Simulation summary

splitting of Al(C2H5)3* into Al(C2H5)2* and C2H5* on the aluminum-terminated (100) face of RuAl already carrying 5.6 adsorbed chlorine atoms per square nanometer, 1.07 nm² cell | optB88-vdW//rev-vdW-DF2 (remark: the same calculation in rev-vdW-DF2 missed its lab check on clean surfaces' barriers; the search may have missed a lower arrangement of the layer; any barrier to entering the layer is left out) | transition-state level on the energy profile, with the gas-phase reactant as zero -1.67 eV
Si0.5Ge0.5(100) with Si–OH and Ge–H on every dimer, alternating between the two sides of the row, etch step (*GeH)(*Si)2Si(OH) + HF(g) → (*GeH)(*Si)2SiF + H2O(g) (HF replacing OH), at the Si that starts bonded to O at 1.66, Si at 2.35, Si at 2.36 and Ge at 2.47 Å, whose 1.66 Å bond breaks, 1.22 nm² cell | transition-state theory on r2SCAN+rVV10 (remark: this method missed its lab check on barriers; one random arrangement of the alloy) | log10(r/s⁻¹) for barrier crossing per vacant site from the gas at 1 Torr and 250 °C -2.2 | log10(r/s⁻¹) for barrier crossing per vacant site from the gas at 1 Torr and 600 °C -0.4 | log10 of the elementary-step rate constant in s⁻¹ from the adsorbed state at T = 25 °C -6.7 | log10 of the elementary-step rate constant in s⁻¹ from the adsorbed state at T = 250 °C 1.3 | log10 of the elementary-step rate constant in s⁻¹ from the adsorbed state at T = 600 °C 5.6
hydroxylated (-111)-oriented monoclinic ZrO2 surface with 4.5 × 10¹⁴ bridging OH/cm², those unreacted O-H bonds that were held in place (1 per cell) around the step O-H* + HfCl4 → O-HfCl3* + HCl, 1.3 nm² cell | finite-field PBEsol (remark: not checked against measurements; the product may have lower forms; each bond is taken as a local mode) | total IR intensity of their stretching modes after the reaction step (electric field normal to the surface) 7 km/mol
diffusion of the pair of substitutional Cl and a vacancy on Al sites along the coincidence interface of Al3Sc(111) with Ru(0001), matched at 3:13 surface cells, rotated by 16.1°, Ru strained by 2.7% and 2.7% | DFT-PBEsol (remark: the same calculation in r2SCAN missed its lab check; an idealized interface) | segregation energy relative to the same defect in bulk Al3Sc (negative = favourable) -0.95 eV
gallium aluminum nitride (GaAl7N8) in Cm, Pt_Ga defect, an ordered alloy | DFT-r2SCAN (remark: the spin is unsure) | number of unpaired spins in charge state -3 0.0 | Pt site-projected magnetic moment inside the PAW augmentation sphere, defect charge +2 0.42 μB | Pt site-projected magnetic moment inside the PAW augmentation sphere, defect charge +1 0.86 μB | Pt site-projected magnetic moment inside the PAW augmentation sphere, defect charge 0 1.39 μB | Pt site-projected magnetic moment inside the PAW augmentation sphere, defect charge -1 0.99 μB | Pt site-projected magnetic moment inside the PAW augmentation sphere, defect charge -2 0.54 μB
silicon (Si), Rh_i defect, charge +1, spin 1, about Td symmetry, nucleus: Si with 4 Si at 2.35 Å, 5.93 Å from the atom with the most spin, mean of 12 alike | PBEsol on HSE06 geometries (remark: not a gapped ground state in this method) | Voronoi atomic spin population ρ 0.007 electrons
reaction cyclo[CH(CH3)CH2CH2CH2CH2]* → cyclo[C(CH3)CH2CH2CH2CH2]* + H* on Si-terminated HfSi(210) (axes b < c < a) | harmonic transition-state theory on r2SCAN+rVV10//rev-vdW-DF2 (remark: the same calculation in rev-vdW-DF2 missed its lab check on barriers) | log₁₀ of the forward rate constant kf (s⁻¹) at 200 °C 2.2 | log₁₀ of the forward rate constant kf (s⁻¹) at 300 °C 3.9 | log₁₀ of the forward rate constant kf (s⁻¹) at 400 °C 5.1 | log10 of the site-normalized backward rate constant in s⁻¹ at unit coverages, 300 °C 8.7 | base-10 logarithm of the reactive sticking coefficient at 300 °C -7.1
TS of the protolysis W(CH3)6(g) + CH3OH(g) → W(CH3O)(CH3)5(g) + CH4(g), singlet path | ωB97X-D3(BJ) | H···C separation in the nascent bond 1.39 Å | MBO of the forming H–C bond 0.45